Computed values

- PtSi [Pnma], randomly placed Si atoms on Pt sites, 24% of Pt sites, equivalent to 12.0 per 100 total lattice sites: DFT (PBEsol) (remark: the perfect host distorts too; the lattice partly rebuilt itself on relaxing; a cell changed shape, which a film might not allow; not fully relaxed) typical distance from Pt to the nearest Pt 2.81 Å, typical distance from Pt to the nearest Si 2.41 Å, typical distance from Si to the nearest Si 2.41 Å